First-principles data

According to scalar-relativistic r2SCAN, a neutral B atom interacting with a neutral Ti atom in vacuum (lowest-energy state found, μ > 0 for Ti(δ+) polarity) has an electric dipole moment at an internuclear distance of 0.1 Å of 1.80 D, an electric dipole moment at an internuclear distance of 0.125 Å of 1.58 D, an electric dipole moment at an internuclear distance of 0.15 Å of 1.37 D, an electric dipole moment at an internuclear distance of 0.2 Å of 1.06 D, an electric dipole moment at an internuclear distance of 0.25 Å of 2.69 D and an electric dipole moment at an internuclear distance of 0.3 Å of 2.38 D.

According to harmonic transition-state theory on r2SCAN+rVV10//rev-vdW-DF2, CH4(ads) → CH3(ads) + H(ads) on Al-terminated Al3Ta(110) (remark: the same calculation in rev-vdW-DF2 missed its lab check on barriers) has a log10(kf/s⁻¹) at 200 °C of -6.1, a log10(kf/s⁻¹) at 300 °C of -3.2, a log10(kf/s⁻¹) at 400 °C of -1.1, a log10(k_rev/s⁻¹) at 300 °C, per site at unit coverages of 2.9 and a log10 of the reaction probability per incident gas molecule at 300 °C of -14.6.

At the ωB97M-V//r2SCAN+rVV10 level, the reaction Sn(acac)4* → Sn vacancy + Sn(acac)4(g) at a top Sn atom (originally bonded to 6 F) on (001) SnF4 (1.65 nm^2 surface supercell) (remark: not checked against measurements; a state is an ion pair, not a neutral adsorbed molecule; a state may be metastable; crowded by its periodic images) shows a desorption energy (E_des) of the etch product of 4.39 eV.

At the transition-state theory on rev-vdW-DF2//r2SCAN+rVV10 level, the reaction Ru(chd)(CO)3 → RuC9H8O3(NH2)* (in which the surface's Si-N bond parts, with what it took from the surface in brackets; Ru(chd)(CO)3 = tricarbonyl(1,3-cyclohexadiene)ruthenium) at a full inhibitor layer of acetylacetone (enol) (bound by Hacac + NH2* → C5H7O2* + NH3; 3.4 per nm²) on NH2/NH-terminated amorphous Si3N4 (4.3 NH2/nm², 4.3 NH/nm²) (at a gas pressure of 10 Pa, in a 1.16 nm² simulation cell) (remark: not checked against measurements; from a constrained structure, not a true saddle; its edge-sharing tetrahedra may be unusually reactive; one patch of a glass that a learned potential made; the slab has a lower form; with estimated vibrations) shows a log k (base 10, k in s⁻¹) for the surface reaction from the adsorbed state at 250 °C of -32.1.

According to r2SCAN molecular dynamics, one impact of a neutral 5 eV F atom on bare (110) face of Mo (arriving at 90° to the surface plane, directed at a point 0.1 Å from the highest molybdenum atom, line of approach 0.10 Å from top Mo and 1.47 Å from Mo 2.1 Å down from the top, target at 0 K) (remark: not checked against measurements; one trajectory, not a mean) has a number of broken bonds remaining in the slab of 0.00.

According to TASK, V_O with added S near the a-Al2O3/a-In3GaZn2O8 interface (0.4 angstroms inside the In3GaZn2O8 (amorphous) from interface 1) (remark: one site in one model; a metastable level in HSE06; the glass itself may hold the carrier; the passivant doesn't stay bonded at the defect; includes a wider rearrangement of the stack; an unsure charge correction; the same calculation in HSE06 missed its lab check) has a +4/+3 CTL referenced to the VBM of amorphous In3GaZn2O8 of 1.84 eV.

At the HSE06 hybrid DFT level, Ni at a substitutional site (NiC) in carbon (C) (Fd-3m) (charge-state-specific ground-state geometry) (remark: the spin is unsure) shows a transition level ε(0/−1) measured from the VBM of 2.59 eV, a pressure dependence of the (0/-1) level above EV, d(ET − EV)/dP of 5 meV/GPa and a pressure coefficient of the energy separation from the (0/-1) level up to the CBM of 0 meV/GPa. When C (diamond, Fd-3m) is measured, the defect level above the valence band is 3 eV (for Ni, substitutional Ni, 0/- transition (acceptor), photo-EPR).

At the DFT-LDA level, Mg and Ta co-doped wurtzite AlN (25% and 12.5% of cation sites, respectively) ((0001)-oriented film at -3% biaxial strain, single Al30Mg12Ta6N48 special quasirandom structure) (remark: the same calculation in r2SCAN+rVV10 missed its lab check) shows a thickness-extensional coupling factor squared, k_t² of 6.7 %.

According to RPBE//rev-vdW-DF2, the reaction Ti(CH3CH(CH3)O)4(NH3)* → Ti(CH3CH(CH3)O)3(NH3)* + CH3CH(CH3)O* on N/Ti-terminated TiN(100) has an activation barrier relative to the adsorbed reactant of 0.95 eV.

At the RPBE//r2SCAN+rVV10 level, the reaction MoCp2H2 → MoH(C5H5)2* + H* (MoCp2H2 = bis(cyclopentadienyl)dihydridomolybdenum) on bare Ru(0001) slab (simulation cell cross-section 1.01 nm²) (remark: r2SCAN+rVV10 missed its lab check on barriers; a higher saddle may lie on the way; a lower path may exist; a structure isn't fully relaxed; crowded by its periodic images; the adsorbed molecule has a nearly broken bond) shows a reaction barrier from the adsorbed state of 1.31 eV.

At the r2SCAN on r2SCAN+rVV10 geometries level, a C atom (in C4H10NSi; bonded to 3 H and C; one of 2 alike) of reacted SiH3(NEt2) (split into C4H10NSi (on Ir) and 3 × H (on Ir)) on Ir(111) (clean surface) (adsorption density 0.98 nm⁻²) (remark: other products may be lower) shows an atoms-in-molecules (AIM) charge on C in the ground state of 0.03 e and an initial-state C 1s CLS range over like atoms (max − min) of 0.13 eV.

According to r2SCAN meta-GGA, a Zn atom (bonded to 4 O; 3.05 Å from the defect) at an O vacancy (charge +2; the missing O was bonded to 1 In and 2 Zn; nearest metals In at 2.3 Å, Zn at 2.6 Å, Zn at 2.9 Å, Zn at 2.9 Å and Zn at 3.1 Å) in amorphous InGaZnO_x (In/Ga/Zn molar ratio 1/3/6) (remark: such values missed their lab check; a learned potential made the glass) has a C_Q(⁶⁷Zn) of 20.9 MHz and an electric field gradient asymmetry parameter of 0.48.